formula; space group; system; functional; remark; result
(001)-oriented orthorhombic RhIr2 surface; Immm, orthorhombic; 16.2 Å thin film; r²SCAN; -; "average nearest-neighbor distance 2.643 angstrom; vertical distance between the film's topmost and bottommost nuclei 14.60 angstrom; minimum distance between any two atoms 2.577 angstrom"
tetragonal In2CdGeAs4; I-42m, tetragonal; -; EV93; -; calculated Eg 0.2 eV
(110)-oriented tetragonal ZnAg4Pd5 surface; P4/mmm, tetragonal; 4.0 Å thin film; r2SCAN+D3(BJ)-ATM; doubtful: it includes the strain energy of another functional's geometry; specific surface energy 1.6 J m⁻²
ordered Hf0.5Zr0.5Zn2; -; (100) thin film, approximately 8 Å in thickness, {11-20}-oriented in the parent hexagonal frame, lithium in place of the outermost zinc; HSE06; -; calculated Eg 0.0 eV
(110)-oriented tetragonal NiScMg surface; P4/mmm, tetragonal; 9.0 Å thin film; r²SCAN; -; WF 3.6 eV
rhombohedral Ga4Pt2RhBa; R-3m, rhombohedral; point defect Cu(Rh), 1/4 substitution; r²SCAN; -; "lattice parameter a 4.279 angstrom; lattice constant c 29.20 angstrom; average bond length at the dopant site (8 nearest neighbors) 2.655 angstrom; atomic volume change ΔΩ/Ω0 0.575 %"
Pd2B; Pnnm; Al substituting for B, 1 in 8; WC; doubtful: it includes the strain energy of another functional's geometry; substitution energy 0.0 eV
LiRaFeF6; P312; -; HISS; -; net magnetization 0.6 μB/atom
hexagonal ZrSc2S3; P63/mmc, hexagonal; point defect V(S)^{0} (next to 6 Sc), vs. pure elements, 36 atoms/cell; PBEsol; -; formation energy 3.8 eV
AlB2-type Zn2Sc; -; point defect V(Sc)^{0}, supercell size: 36 atoms, chemical potential limit: Sc-rich; mBEEF; doubtful: it includes the strain energy of another functional's geometry; formation energy 2.7 eV
cubic ordered Hf0.75Zr0.25RuCo4; P-43m, cubic; -; PET-OMat-S (machine-learned potential); -; "transverse acoustic velocity vT in polycrystalline form 2.607 km/s; Debye temperature from elastic constants 371.5 K"
Hf4RhCu; P4/mmm; (101) surface, 12.2 Å film; BEEF-vdW; -; mean density of states in a window of roughly ±0.2 eV centred on EF 0.806 states/eV per atom
monoclinic SnTeS4; C2/m, monoclinic; 2D sheet, layer number N = 1; r2SCAN+D3(BJ); -; cleaving energy 0.3 J m⁻²
monoclinic Sn2Si6C5Ge3; Pm, monoclinic; point defect Ge(Sn)^{0} (next to 2 C), 32-site supercell; r2SCAN-L; -; mean density of states in a window of roughly ±0.4 eV centred on EF 0.162 states/eV per atom
trigonal AlSiCN; P3m1, trigonal; point defect Bi(Si), 1/18 substitution; r2SCAN+D3(BJ)-ATM; doubtful: it includes the strain energy of another functional's geometry; substitution energy 7.2 eV
rhombohedral Ag2AuPt; R-3m, rhombohedral; -; EAM (force field); -; atomic volume 16 Å^3/atom
orthorhombic ordered Sr0.5Ca0.5SnO3; Pmn21, orthorhombic; point defect Sb(Ca), 1/4 substitution; HSE06; -; "calculated largest eigenvalue gap in the neighborhood of the Fermi level 2.612 eV; calculated energy gap between occupied and unoccupied states 0.000 eV"
SrCaInN; Cmcm; Pb substituting for Ca, 1 in 8; r²SCAN; -; "lattice parameter a 3.639 angstrom; unit cell dimension b 21.11 angstrom; lattice constant c 5.010 angstrom; average bond length at the dopant site (4 nearest neighbors) 2.478 angstrom; atomic volume change ΔΩ/Ω0 -1.376 %"
RhPt3In; Cmcm; (001) surface, 7.9 Å film; rev-vdW-DF2; -; mean density of states in a window of roughly ±0.2 eV centred on EF 1.107 states/eV per atom
Ta10Nb; C2/m; -; PBEsol; -; "mean density of states in a window of roughly ±0.4 eV centred on EF 1.312 states/eV per atom; Voigt–Reuss–Hill shear modulus 70.97 GPa; Hill-averaged Young's modulus 190.9 GPa; Poisson's ratio (Voigt–Reuss–Hill average) 0.345; polycrystalline longitudinal elastic wave velocity vl 4.295 km/s; transverse acoustic velocity vT in polycrystalline form 2.089 km/s"
(101)-oriented tetragonal Ni3Pt2 surface; I4/mmm, tetragonal; 10.6 Å thin film; HSE06; doubtful: it includes the strain energy of another functional's geometry; specific surface energy 1.8 J m⁻²
Ba3SeF3; R-3; As substituting for Se, 1 in 4; r²SCAN; -; "calculated largest eigenvalue gap in the neighborhood of the Fermi level 0.490 eV; calculated energy gap between occupied and unoccupied states 0.000 eV"
Ru2IrSi3; P4/mmm; -; HSE06; -; mean density of states in a window of roughly ±0.2 eV centred on EF 0.311 states/eV per atom
monoclinic Zn2Zr4S; C2/m, monoclinic; -; PBEsol; -; atomic volume 19 Å^3/atom
Hf2TaNbO8; Cmm2; neutral O vacancy (site 4 of 4), 24-atom cell; SCAN+rVV10; doubtful: the average over energy may be far from the value at the Fermi level itself, and can even change the other way; mean density of states in a window of roughly ±0.4 eV centred on EF 0.312 states/eV per atom
(010)-oriented orthorhombic GaAuSe2 surface; Pna21, orthorhombic; 8.5 Å thin film; PET-OMAD-S+D3(BJ) (machine-learned potential); -; specific surface energy 0.4 J m⁻²
(101)-oriented D1a Ni4W surface; -; 9.0 Å thin film; HSE06; -; calculated Eg 0.0 eV
monoclinic SnCr2Ag2S6; C2/m, monoclinic; -; MACE-MPA-0 (machine-learned potential); -; "Voigt–Reuss–Hill shear modulus 15.79 GPa; Hill-averaged Young's modulus 43.20 GPa; Poisson's ratio (Voigt–Reuss–Hill average) 0.368; polycrystalline longitudinal elastic wave velocity vl 4.245 km/s; transverse acoustic velocity vT in polycrystalline form 1.939 km/s; Debye temperature from elastic constants 229.9 K"
monoclinic Pt7CaBa2B2; C2/m, monoclinic; point defect V(B)^{0}, 36-site supercell; BEEF-vdW; -; mean density of states in a window of roughly ±0.4 eV centred on EF 0.314 states/eV per atom
GaAlAsSb; Pmc21; (010) surface, 7.2 Å film; HSE06; -; calculated Eg 1.1 eV
(100)-oriented tetragonal Al5Ni2Ti surface; I4/mmm, tetragonal; 9.8 Å thin film; r2SCAN+rVV10; -; specific surface energy 2.1 J m⁻²
Ru2IrCo2; R3m; -; PBEsol+DMFT; -; "long-time d-shell moment in the paramagnet (maximum over sites) 0.510 μB; max. instantaneous d moment 1.577 μB"